{"formula": "w-aluminum nitride", "case": "H_i-Ga_Al associate, charge state -1, Cs symmetry", "xc": "HSE06 at r2SCAN's lattice", "mean distance from H to 3 Al neighbours (for the defect's H) [Å]": 1.757}